Simulation summary

formula  symmetry  method  computed bandgap energy [eV]  expt.
Fe3Ge2  P-6m2  DFT (r2SCAN)  0.00  -
Sc2Ge3  Immm  DFT (r2SCAN)  0.00  -
trigonal Fe2TlCl6  P-31m  hybrid DFT (HSE06)  1.43  -
zinc-blende BeSe  F-43m  an optimally tuned hybrid with spin-orbit coupling  4.01  band gap 4.0 eV
tetragonal Pb2IClF2  P4mm  hybrid DFT (HSE06)  3.37  -
hexagonal Au3Pd2Ba3  P-62m  DFT (r2SCAN)  0.00  -
monoclinic Bi2BaO4  C2/m  HSE06+D3  3.67  -
hexagonal Hg2Ca  P6/mmm  DFT (r2SCAN)  0.00  -
CaFe2O4-type Co2CaO4  -  hybrid DFT (HSE06)  3.57  -
monoclinic Ba2SiSe4  P2_1/m  G0W0 with spin-orbit coupling  3.96  -
monoclinic Ti6Na2O13  C2/m  hybrid DFT (HSE06)  4.67  band gap 3.5 eV (powder)
tetragonal Ga2SiSe  I-42d  r2SCAN+rVV10  1.38  -